Simulation summary

compound	space group	system	functional	remark	result
rhombohedral As1 Ga1 S1 Zn1	R3m	-	the study of doping limits (r²SCAN, against HSE06's band edges)	-	p-type Fermi-level pinning energy above the valence-band maximum -0.33 eV; EC − EF at the n-type doping limit 0.38 eV
monoclinic Cd8 P32 Si16 Tc1 Zn7	C2	-	HSE	-	calculated VBM–CBM gap 1.05 eV
Mg8Ge8As12P3N	C2	-	r²SCAN, without spin-orbit coupling, at 300 K	-	DOS effective mass of electrons mde 0.20 m_0; density of states effective mass of holes mdh 0.82 m_0
cubic Cu1 In1 Th1	F-43m	-	GGA-PBEsol	-	shear modulus 43 GPa; Young's modulus of elasticity 111 GPa
monoclinic Fe1 Rh3 Sb8	P2/m	-	r²SCAN	-	K0 97 GPa
orthorhombic ordered Ga0.75Al0.25N	Pmn21	neutral vacant N site (Va_N), N-rich chemical potentials	r²SCAN	-	formation energy E_f 4.70 eV
LiSr2Ge2	C2/m	(20-1) surface	r²SCAN	on (20−1), N next to Sr, H to Ge and Sr	r²SCAN barrier height ΔE‡ for dissociating adsorbed NH3 0.70 eV; r2SCAN saddle-point energy for NH3 dissociation -0.054 eV
monoclinic Pd1 S3 Si1	C2/m	(201) surface plane	r²SCAN+rVV10	-	surface energy γ 0.19 J m-2